{"formula": "MoTi₂CN₂", "sg": "P3m1", "case": "constrained to the Ti₂HfCN₂ lattice", "xc": "WC", "density of states within about 0.2 eV of the Fermi energy [states/eV per atom]": 0.516}